Computed values

According to HSE06+D3, monoclinic C2H6Hg (space group P21/c) (strained +3.38% in shear between [001] and [010]) has an electron band mass of 0.95 m0.
According to DFT-PBEsol, tetragonal KNa2O4P (space group I-42m) has an electron band mass of 0.48 m0.
According to DFT-r2SCAN, trigonal ordered W0.5Mo0.5O3 (space group P3m1) (P3m1 configuration, 67% heteroatomic pairs) has an electron band mass of 0.93 m0.
According to SCAN, rhombohedral Mg2O6PbZr (space group R3) ((0001) plane strained biaxially by +1%) has an electron band mass of 0.58 m0.
According to rVV10, monoclinic Cl4H2Si2 (space group P21/c) (remark: doubtful) has an electron band mass of 1.77 m0.
According to DFT-PBEsol, monoclinic ordered Ga0.5Al0.5P0.75Sb0.25 (space group Cm) (remark: doubtful) has an electron band mass of 0.30 m0.
At the DFT-PBEsol level, orthorhombic zirconium(IV) silicate (space group Pmmm) shows an electron band mass of 0.62 m0.
According to r2SCAN+D4, hexagonal ordered GaTe0.25Se0.75 (space group P63mc) (+0.5% uniaxial deformation along [1-100]) has an electron band mass of 0.12 m0.
According to WC, rhombohedral CdCr2O6Sn (space group R3) has an electron band mass of 0.45 m0.
At the DFT-HSE06 level, rhombohedral BiCa2I (space group R-3m) shows an electron band mass of 0.20 m0.
At the HSE06+D3 level, rhombohedral gallium monosulfide (space group R-3m) shows an electron band mass of 0.52 m0.
At the DFT-r2SCAN level, hexagonal copper cyanide (space group P6mm) shows an electron band mass of 0.35 m0.
According to HISS+SOC, monoclinic C12H30I4N2 (space group C2/m) (pressurized to 6 GPa) has an electron band mass of 1.35 m0.
At the DFT-PBEsol level, KAcFeH6 (space group P3m1) shows an electron band mass of 0.92 m0.
According to r2SCAN+D3(BJ), triclinic C6H2B2Cl2O4 (space group P-1) (remark: doubtful: two programs disagree under rVV10) has an electron band mass of 2.50 m0.
According to AM05, triclinic ordered Li2Si0.5Ge0.5S3 (space group P1) has an electron band mass of 1.38 m0.